First-principles data

Crystal, Method, Electron barrier from the lower sheet into the upper [eV]
WSe2 on WSi2N4, r2SCAN+rVV10 with HSE06 band edges, -0.528
WSeS on WS2, r2SCAN+rVV10 with HSE06 band edges, -0.193
vertical HfS2/MoSi2N4 heterostructure of monolayers, r2SCAN+rVV10 with HSE06 band edges, -1.318
vertical Mo0.25W0.75Se2/HfS2 heterostructure of monolayers, r2SCAN+rVV10 with HSE06 band edges, 1.228
vertical HfSe2/HfSSe heterostructure of monolayers, r2SCAN+rVV10 with HSE06 band edges, 0.047
GaS on Mo0.75W0.25S2, r2SCAN+rVV10 with HSE06 band edges, 0.565
vertical PtSeS/PtS2 heterostructure of monolayers, r2SCAN+rVV10 with HSE06 band edges, -0.326
GaTe on ZrS3, r2SCAN+rVV10 with HSE06 band edges, 1.002